HSE06-D3(BJ)//r2SCAN+rVV10 with a ωB97M-V cluster correction predicts that the etch step (*O)3Si(CH3) + HF(g) + HF(g) → (*O)2SiF(CH3) + *OH + HF(g) (HF breaking the Si-O back bond, with a second HF as the proton's relay) on non-crystalline SiO<sub>2</sub> carrying 4.1 Si-CH<sub>3</sub> moieties per nm² (Si site with initial Si-O bond lengths of 1.61, 1.64 and 1.66 Å and Si-C of 1.84 Å, cleavage of the 1.66 Å bond, 1.45 nm² surface cell) (remark: not checked against measurements; a better way to the gas may need less; may include the release of crowding strain; one patch of a glass that a learned potential made; one site of one small amorphous model) has an energy required to desorb the volatile reaction product of 0.34 eV.

ωB97M-V//r2SCAN+rVV10 predicts that the reaction GeH4(g) + Cl* → H* + GeH3Cl(g) (exchange with a surface group; the two bonds swap partners) at a surface Si atom on biaxially strained Cl-covered Si(001)-(2×1), ε = −3.0% (lateral cell area of 2.22 nm²) (remark: not checked against measurements; includes a rearrangement after desorption) has an E<sub>des</sub> (product) of -0.08 eV.

RPBE//r2SCAN+rVV10 gives the etch step (*N)2(*NH)SiF + HF(g) + HF(g) → (*N)(*NH)SiF2 + *NH + HF(g) (HF breaking the Si-N back bond (to *N), with a second HF as the proton's relay) on β-Si3N4(0001) with 6.0 OH and 6.0 NH per nm² (1.50 nm² cell) (remark: not checked against measurements; a better way to the gas may need less; the surface is metastable, as it has a lower form) an energy required to desorb the volatile reaction product of 0.04 eV.

HSE06-D3(BJ)//r2SCAN+rVV10 predicts that the reaction O-H* + RuCp2 → O-Ru(C5H5)* + CpH (first ligand exchange) on hydroxylated alpha-Al<sub>2</sub>O<sub>3</sub> (0001) surface with 15.3 bridging OH groups per square nanometre (lateral cell area of 1.37 nm²) (remark: not checked against measurements; includes a rearrangement after desorption) has an E<sub>des</sub> (product) of -0.97 eV.